{"formula": "rutile GeO₂", "sg": "P4₂/mnm", "case": "-0.8% uniaxial strain along [100]", "xc": "GW (G0W0 from PBEsol)", "calculated smallest direct gap [eV]": 3.700, "measured": "unstrained GeO2 (rutile, P42/mnm): band gap = 4.68 eV"}
{"formula": "Ir2Si", "sg": "P63/mmc", "case": "at 5 GPa", "xc": "DFT (LDA)", "lowest optical phonon at the zone centre (negative if imaginary) [cm⁻¹]": -138.2}